DFT results

A full inhibitor layer of (tert-butyl)(dimethylamino)dimethylsilane (bound by SiMe2(tBu)(NMe2) + H* → SiC6H15* + C2H7N) on amorphous HfO2 with 6.7×10¹⁴ OH/cm² (lateral cell area 1.19 nm², 1.7 molecules per square nanometre) was studied in rev-vdW-DF2//r2SCAN+rVV10 (remark: r2SCAN+rVV10 missed its lab check on layers' densities and losses; one patch of a glass that a learned potential made; this layer may not form), where its mean reaction energy per molecule equals -1.00 eV and its reaction energy of putting back the most weakly held molecule equals -1.07 eV.
A full inhibitor layer of HCOOH (bound by HCOOH + NH2* → CHO2* + NH3) on a-Si3N4 with an areal density of 4.3 per nm² for NH2 and 4.3 per nm² for NH (lateral cell area 1.16 nm², 4.3 molecules per square nanometre) was studied in rev-vdW-DF2//r2SCAN+rVV10 (remark: r2SCAN+rVV10 missed its lab check on layers' densities and losses; one patch of a glass that a learned potential made; the slab has a lower form), where its mean reaction energy per molecule equals -0.42 eV and its reaction energy of putting back the most weakly held molecule equals -0.32 eV.
A full inhibitor layer of (dimethylamino)trimethylsilane (bound by SiMe3(NMe2) + H* → SiC3H9* + C2H7N) on amorphous SiO2 with 4.1×10¹⁴ OH/cm² (lateral cell area 1.45 nm², 2.8 molecules per square nanometre) was studied in ωB97M-V//r2SCAN+rVV10 (remark: r2SCAN+rVV10 missed its lab check on layers' densities and losses; one patch of a glass that a learned potential made; the slab has a lower form), where its mean reaction energy per molecule equals -0.93 eV and its reaction energy of putting back the most weakly held molecule equals -0.72 eV.
Within optB88-vdW//r2SCAN+rVV10, a full inhibitor layer of HCOOH (bound by HCOOH → CHO2* + ½ H2) on Cu(111) (clean surface) (lateral cell area 1.48 nm², 6.7 molecules per square nanometre) (remark: r2SCAN+rVV10 missed its lab check on layers' densities and losses) is found to have a mean reaction energy per molecule of -0.61 eV and a reaction energy of putting back the most weakly held molecule of -0.58 eV.
Within RPBE//r2SCAN+rVV10, a full inhibitor layer of acetic acid (bound by AcOH → C2H3O2* + H*) on clean C54-TiSi2(001) (lateral cell area 1.57 nm², 3.2 molecules per square nanometre) (remark: r2SCAN+rVV10 missed its lab check on layers' densities and losses; the slab has a lower form) is found to have a mean reaction energy per molecule of -0.88 eV and a reaction energy of putting back the most weakly held molecule of -0.83 eV.
A full inhibitor layer of (dimethylamino)trimethylsilane (bound by SiMe3(NMe2) → SiC3H9* + C2H6N*) on tungsten (110) surface with an ordered (2×1) oxygen adlayer in three-fold hollows at half-monolayer coverage (lateral cell area 1.70 nm², 1.2 molecules per square nanometre) was studied in optB88-vdW//r2SCAN+rVV10 (remark: r2SCAN+rVV10 missed its lab check on layers' densities and losses; sensitive to the site), where its mean reaction energy per molecule equals -1.73 eV and its reaction energy of putting back the most weakly held molecule equals -1.62 eV.
Within rev-vdW-DF2//r2SCAN+rVV10, a full inhibitor layer of p-toluidine (bound by toluidine → C7H8N* + ½ H2) on Mo(110) (clean surface) (lateral cell area 1.54 nm², 2.0 molecules per square nanometre) (remark: r2SCAN+rVV10 missed its lab check on layers' densities and losses) is found to have a mean reaction energy per molecule of -2.86 eV and a reaction energy of putting back the most weakly held molecule of -2.15 eV.
Within r2SCAN+rVV10, a full inhibitor layer of trimethylamine (bound by NMe3 → C3H8N* + ½ H2) on Ru(0001) (clean surface) (lateral cell area 1.57 nm², 3.2 molecules per square nanometre) (remark: this method missed its lab check on layers' densities and losses) is found to have a mean reaction energy per molecule of -0.95 eV and a reaction energy of putting back the most weakly held molecule of -0.52 eV.
Within optB88-vdW//r2SCAN+rVV10, a full inhibitor layer of aniline (bound by aniline + OH* → C6H6N* + H2O) on amorphous WO3 with 4.1 OH/nm² (model of the native oxide on W) (lateral cell area 1.46 nm², 2.7 molecules per square nanometre) (remark: r2SCAN+rVV10 missed its lab check on layers' densities and losses; one patch of a glass that a learned potential made; this layer may not form) is found to have a mean reaction energy per molecule of -0.15 eV and a reaction energy of putting back the most weakly held molecule of 0.02 eV.
Within ωB97M-V//r2SCAN+rVV10, a full inhibitor layer of phenol (bound by phenol + OH* → C6H5O* + H2O) on amorphous Al2O3 with 7.2×10¹⁴ OH/cm² (lateral cell area 1.11 nm², 3.6 molecules per square nanometre) (remark: r2SCAN+rVV10 missed its lab check on layers' densities and losses; one patch of a glass that a learned potential made; the slab has a lower form) is found to have a mean reaction energy per molecule of -0.50 eV and a reaction energy of putting back the most weakly held molecule of -0.44 eV.
Within r2SCAN+rVV10, a full inhibitor layer of aniline (bound by aniline → C6H6N* + H*, opening a bond of the surface) on Si(100)-(2×1) surface with one OH and one H per dimer and all OH groups aligned on one side of the row (lateral cell area 1.18 nm², 2.5 molecules per square nanometre) (remark: this method missed its lab check on layers' densities and losses; this layer may not form) is found to have a mean reaction energy per molecule of -0.83 eV and a reaction energy of putting back the most weakly held molecule of -0.62 eV.
Within optB88-vdW//r2SCAN+rVV10, a full inhibitor layer of methanethiol (bound by MeSH → CH3S* + ½ H2) on TiN (100), bare (lateral cell area 1.78 nm², 6.2 molecules per square nanometre) (remark: r2SCAN+rVV10 missed its lab check on layers' densities and losses; its electronic state is in doubt) is found to have a mean reaction energy per molecule of -1.17 eV and a reaction energy of putting back the most weakly held molecule of -0.64 eV.
A full inhibitor layer of ethanol (bound by EtOH + OH* → C2H5O* + H2O) on amorphous Ta2O5 with 4.7×10¹⁴ OH/cm² (lateral cell area 1.27 nm², 4.7 molecules per square nanometre) was studied in r2SCAN+rVV10 (remark: this method missed its lab check on layers' densities and losses; one patch of a glass that a learned potential made; the slab has a lower form), where its mean reaction energy per molecule equals -0.23 eV and its reaction energy of putting back the most weakly held molecule equals 0.09 eV.
A full inhibitor layer of trimethoxy(propyl)silane (bound by Si(nPr)(OMe)3 + H* → SiC5H13O2* + CH4O) on Cu2O(100) slab with 5.6 bridge-bonded OH per nm² (native Cu oxide model) (lateral cell area 1.43 nm², 2.1 molecules per square nanometre) was studied in HSE06-D3(BJ)//r2SCAN+rVV10 (remark: r2SCAN+rVV10 missed its lab check on layers' densities and losses; this layer may not form), where its mean reaction energy per molecule equals -1.02 eV and its reaction energy of putting back the most weakly held molecule equals -0.78 eV.
Within HSE06-D3(BJ)//r2SCAN+rVV10, a full inhibitor layer of butanal (bound by butanal + H* → C4H9O*) on hydroxylated ZrO2(-111) in the monoclinic phase, with 4.5 bridging OH/nm² (lateral cell area 1.33 nm², 3.0 molecules per square nanometre) (remark: r2SCAN+rVV10 missed its lab check on layers' densities and losses) is found to have a mean reaction energy per molecule of -1.57 eV and a reaction energy of putting back the most weakly held molecule of -1.47 eV.
A full inhibitor layer of butanethiol (bound by BuSH + OH* → C4H9S* + H2O) on amorphous TiO2 with 4.1×10¹⁴ OH/cm² (lateral cell area 1.46 nm², 2.7 molecules per square nanometre) was studied in HSE06-D3(BJ)//r2SCAN+rVV10 (remark: r2SCAN+rVV10 missed its lab check on layers' densities and losses; one patch of a glass that a learned potential made; the full layer is unfavourable at 200 °C and 100 Pa), where its mean reaction energy per molecule equals -0.17 eV and its reaction energy of putting back the most weakly held molecule equals -0.04 eV.